{"formula": "Y4MgGe4", "sg": "Pnma", "xc": "DFT (r2SCAN)", "states at the Fermi level per eV per atom of its element (Y 4d)": 0.77, "states at the Fermi level per eV per atom of its element (Ge 4s)": 0.013, "states at the Fermi level per eV per atom of its element (Ge 4p)": 0.19}
{"formula": "AgHf2Pd9", "sg": "P4/mmm", "xc": "DFT (r2SCAN)", "states at the Fermi level per eV per atom of its element (Hf 5d)": 0.24, "states at the Fermi level per eV per atom of its element (Pd 4d)": 0.35, "states at the Fermi level per eV per atom of its element (Ag 4d)": 0.10}
{"formula": "AsCu3", "sg": "Pm-3m", "xc": "DFT (r2SCAN)", "states at the Fermi level per eV per atom of its element (Cu 3d)": 0.11, "states at the Fermi level per eV per atom of its element (As 4s)": 0.035, "states at the Fermi level per eV per atom of its element (As 4p)": 0.49}
{"formula": "ordered Ba0.8Ca0.2Zn", "sg": "P4/mmm", "xc": "DFT (r2SCAN)", "states at the Fermi level per eV per atom of its element (Ba 5d)": 0.94, "states at the Fermi level per eV per atom of its element (Ca 3d)": 0.68, "states at the Fermi level per eV per atom of its element (Zn 3d)": 0.006}
{"formula": "Cu3GeSe2S2", "sg": "C2", "xc": "DFT (r2SCAN)", "states at the Fermi level per eV per atom of its element (Cu 3d)": 0.64, "states at the Fermi level per eV per atom of its element (Ge 4s)": 0.011, "states at the Fermi level per eV per atom of its element (Ge 4p)": 0.044, "states at the Fermi level per eV per atom of its element (Se 4p)": 0.69, "states at the Fermi level per eV per atom of its element (S 3p)": 0.50}
{"formula": "Ba2BiAs", "sg": "Cmcm", "xc": "r2SCAN+rVV10", "states at the Fermi level per eV per atom of its element (Ba 5d)": 0.079, "states at the Fermi level per eV per atom of its element (Bi 6s)": 0.006, "states at the Fermi level per eV per atom of its element (Bi 6p)": 0.24, "states at the Fermi level per eV per atom of its element (As 4s)": 0.011, "states at the Fermi level per eV per atom of its element (As 4p)": 0.073}
{"formula": "CaGaIr", "sg": "Imma", "xc": "DFT (r2SCAN)", "states at the Fermi level per eV per atom of its element (Ca 3d)": 0.23, "states at the Fermi level per eV per atom of its element (Ir 5d)": 0.53, "states at the Fermi level per eV per atom of its element (Ga 4s)": 0.040, "states at the Fermi level per eV per atom of its element (Ga 4p)": 0.35}
{"formula": "Sc3RuGa3", "sg": "C2/m", "xc": "DFT (r2SCAN)", "states at the Fermi level per eV per atom of its element (Sc 3d)": 0.78, "states at the Fermi level per eV per atom of its element (Ru 4d)": 0.54, "states at the Fermi level per eV per atom of its element (Ga 4s)": 0.022, "states at the Fermi level per eV per atom of its element (Ga 4p)": 0.31}
{"formula": "FeMg2Rh4Sn", "sg": "P4/mmm", "xc": "DFT (r2SCAN)", "states at the Fermi level per eV per atom of its element (Fe 3d)": 0.38, "states at the Fermi level per eV per atom of its element (Rh 4d)": 0.19, "states at the Fermi level per eV per atom of its element (Sn 5s)": 0.037, "states at the Fermi level per eV per atom of its element (Sn 5p)": 0.14}
{"formula": "AuIn3PtSc3", "sg": "P-6", "xc": "DFT (r2SCAN)", "states at the Fermi level per eV per atom of its element (Sc 3d)": 0.75, "states at the Fermi level per eV per atom of its element (Pt 5d)": 0.14, "states at the Fermi level per eV per atom of its element (Au 5d)": 0.067, "states at the Fermi level per eV per atom of its element (In 5s)": 0.047, "states at the Fermi level per eV per atom of its element (In 5p)": 0.35}
{"formula": "Mn2NbTi2", "sg": "Cmcm", "xc": "DFT (r2SCAN)", "states at the Fermi level per eV per atom of its element (Ti 3d)": 0.47, "states at the Fermi level per eV per atom of its element (Nb 4d)": 0.34, "states at the Fermi level per eV per atom of its element (Mn 3d)": 0.51}
{"formula": "Mg3Zn4", "sg": "P63/m", "xc": "DFT (r2SCAN)", "states at the Fermi level per eV per atom of its element (Zn 3d)": 0.005}
{"formula": "Al2CaPd4Y", "sg": "P-6m2", "xc": "DFT (r2SCAN)", "states at the Fermi level per eV per atom of its element (Ca 3d)": 0.33, "states at the Fermi level per eV per atom of its element (Y 4d)": 0.75, "states at the Fermi level per eV per atom of its element (Pd 4d)": 0.16, "states at the Fermi level per eV per atom of its element (Al 3p)": 0.69}
{"formula": "B2C2Ni2ScY", "sg": "P4mm", "xc": "DFT (r2SCAN)", "states at the Fermi level per eV per atom of its element (Y 4d)": 0.20, "states at the Fermi level per eV per atom of its element (Sc 3d)": 0.25, "states at the Fermi level per eV per atom of its element (Ni 3d)": 0.16, "states at the Fermi level per eV per atom of its element (B 2p)": 0.11, "states at the Fermi level per eV per atom of its element (C 2p)": 0.11}
{"formula": "C28H12F2I2N4S12", "sg": "P-1", "xc": "r2SCAN+rVV10", "states at the Fermi level per eV per atom of its element (C 2p)": 0.092, "states at the Fermi level per eV per atom of its element (H 1s)": 0.001, "states at the Fermi level per eV per atom of its element (N 2p)": 0.13, "states at the Fermi level per eV per atom of its element (S 3p)": 0.21, "states at the Fermi level per eV per atom of its element (I 5p)": 0.034, "states at the Fermi level per eV per atom of its element (F 2p)": 0.021}
{"formula": "Hf3MgN8Zr4", "sg": "R-3m", "xc": "DFT (r2SCAN)", "states at the Fermi level per eV per atom of its element (Hf 5d)": 0.31, "states at the Fermi level per eV per atom of its element (Zr 4d)": 0.61, "states at the Fermi level per eV per atom of its element (N 2p)": 0.099}
{"formula": "Hf3ScZr3", "sg": "P63/m", "xc": "DFT (r2SCAN)", "states at the Fermi level per eV per atom of its element (Sc 3d)": 0.42, "states at the Fermi level per eV per atom of its element (Hf 5d)": 0.48, "states at the Fermi level per eV per atom of its element (Zr 4d)": 0.65}
{"formula": "OP3Sr6", "sg": "Cmc21", "xc": "r2SCAN+rVV10", "states at the Fermi level per eV per atom of its element (Sr 4d)": 0.25, "states at the Fermi level per eV per atom of its element (P 3p)": 0.084, "states at the Fermi level per eV per atom of its element (O 2p)": 0.029}
{"formula": "Ba2La4N2Sb3", "sg": "I4/mmm", "xc": "r2SCAN+rVV10", "states at the Fermi level per eV per atom of its element (Ba 5d)": 0.087, "states at the Fermi level per eV per atom of its element (La 5d)": 0.57, "states at the Fermi level per eV per atom of its element (La 4f)": 0.044, "states at the Fermi level per eV per atom of its element (Sb 5s)": 0.002, "states at the Fermi level per eV per atom of its element (Sb 5p)": 0.075, "states at the Fermi level per eV per atom of its element (N 2p)": 0.031}
{"formula": "Ca4PtSn3", "sg": "Pmm2", "xc": "DFT (r2SCAN)", "states at the Fermi level per eV per atom of its element (Ca 3d)": 0.42, "states at the Fermi level per eV per atom of its element (Pt 5d)": 0.30, "states at the Fermi level per eV per atom of its element (Sn 5s)": 0.026, "states at the Fermi level per eV per atom of its element (Sn 5p)": 0.49}
{"formula": "W4YZr", "sg": "F-43m", "xc": "DFT (r2SCAN)", "states at the Fermi level per eV per atom of its element (Y 4d)": 0.57, "states at the Fermi level per eV per atom of its element (Zr 4d)": 0.95, "states at the Fermi level per eV per atom of its element (W 5d)": 0.52}
{"formula": "CsRh5Te8", "sg": "C2/m", "xc": "r2SCAN+rVV10", "states at the Fermi level per eV per atom of its element (Rh 4d)": 0.33, "states at the Fermi level per eV per atom of its element (Te 5s)": 0.016, "states at the Fermi level per eV per atom of its element (Te 5p)": 0.34}
{"formula": "CSiTi3", "sg": "Pnma", "xc": "DFT (r2SCAN)", "states at the Fermi level per eV per atom of its element (Ti 3d)": 0.78, "states at the Fermi level per eV per atom of its element (Si 3p)": 0.12, "states at the Fermi level per eV per atom of its element (C 2p)": 0.073}
{"formula": "AuNScZr2", "sg": "P4/mmm", "xc": "DFT (r2SCAN)", "states at the Fermi level per eV per atom of its element (Sc 3d)": 0.32, "states at the Fermi level per eV per atom of its element (Zr 4d)": 0.51, "states at the Fermi level per eV per atom of its element (Au 5d)": 0.098, "states at the Fermi level per eV per atom of its element (N 2p)": 0.037}